Task: estimate the rev-vdW-DF2 result for the reaction cymene* → cyclo[C(CH(CH3)2)CHCHC(CH2)CHCH]* + H* on Ru(0001) (cymene: p-cymene).
Answer: C-H distance in the transition state (breaking bond) 1.43 Å, magnitude of the transition state's imaginary frequency (rigid slab) 813 cm-1, net Bader charge on the adsorbate in the transition state -0.41 e and zero-point correction to the forward barrier -0.13 eV